Q: What does HSE06 hybrid DFT give for the (0 0 1) facet of BaTm$_{2}$S$_{4}$ (space group Pnma) (top layer S, then BaS, from the bulk band edges) (remark: 4f levels left out)?
A: The ionisation energy is 6.09 eV.

Task: estimate the r2SCAN meta-GGA result for the (011) surface of ScFe2Si2 (space group Pbcm) (ending in Sc over Si, from the bulk band edges).
Answer: ionisation energy 4.20 eV

Task: estimate the HSE06 hybrid DFT result for the (0 1 0) facet of Mg$_{2}$CdO$_{3}$ (space group Cc) (top layer MgCdO, then O, from the bulk band edges).
Answer: ionisation energy 6.57 eV

Q: What does HSE06 hybrid DFT give for the (310) surface of Na2AuBi (space group Cmcm) (ending in Na over Bi, Na and 2 Au, from the bulk band edges)?
A: The ionisation energy is 2.80 eV.